Calculated properties

- WHfO4 (Pmmm), Nb substituting for Hf (site 2 of 2), 1 in 6: r2SCAN (remark: doubtful: the cells may differ in a second way, such as a distortion that only some of them made, so their differences needn't come from the stated change) density of states within about 0.4 eV of the Fermi energy 0.454 states/eV per atom